Computed values

formula & case & method & remark & result \\
\hline
a-InGaZnO$_4$ at a low density of 4.75 g/cm³ & Ga atom (bonded to 4 O; 2.46 Å from the defect) at an O vacancy (charge 0; the missing O was bonded to 1 In and 2 Ga; nearest metals In at 1.6 Å, Ga at 1.6 Å, Ga at 2.5 Å, Ga at 3.3 Å and Ga at 3.6 Å) & HSE06 on r²SCAN geometries & such values missed their lab check; a learned potential made the glass; includes a lasting rearrangement of the glass & quadrupole interaction constant C_Q of the ⁷¹Ga nucleus 30.7 MHz \\
surface of dried amorphous SiO$_2$, with exposed Si atoms under strain and 1.4 free OH per square nanometre & N atom (in C2H6N; bonded to 2 C, and to Si of the surface) of reacted ZrCp(NMe2)3 (split into C9H17N2Zr (on O) and C2H6N (on Si)), at a coverage of 0.69/nm² & r²SCAN ΔSCF on r²SCAN+rVV10 geometries & its lab check passed, but had no case like this; one small patch, and a learned potential made the glass; the surface is metastable, as it has a lower form; other products may be lower & N 1s BE (vs. E$_{vac}$ of the adsorbate-free surface, one-point calibration to experiment) 404.14 eV \\